Simulation summary

| crystal | symmetry | theory | result |
|---|---|---|---|
| In2Ga2N3As | P3m1, trigonal | PET-OMAD-S (machine-learned potential) | volume 16.0 Å³ per atom |
| MnCr2PbSe6 | R3, rhombohedral | DFT-HSE06 | density of states within about 0.2 eV of the Fermi level 0.221 states/eV per atom; spin polarisation near the Fermi level 78.75 %; largest spin moment on one atom 4.124 μB |